Task: estimate the r²SCAN result for Ti4NiPt3Ge4 [P-43m].
Answer: electron effective mass 1.25 m_e

Q: What does PBEsol give for Mg3HgSe4 [Cm, #8]?
A: The electron effective mass is 0.10 m_e.

Task: estimate the PBEsol result for Al3Ga3S6TeSe2 [Cm].
Answer: electron effective mass 0.21 m_e

Task: estimate the SOGGA result for CsKNaI3 [C2/m, #12].
Answer: electron effective mass 0.32 m_e